Computed values

With r2SCAN+rVV10, we obtain for the etch step F2(g) → F (on a further Ge) + F (on the site's neighbour H), with the surface's Ge-H (the named bond) parted, which frees HF (the first reaction of F2 near the Ge-H end group's bond of (*Ge)2(*GeH)GeH) on H/Ge(100)-(2×1) with H-Ge-Ge-H dimers (lateral cell size: 1.28 nm²) (remark: this method missed its lab check on barriers; another bond may react more easily; no saddle was found) an activation barrier (from the start of the path) of 0.00 eV.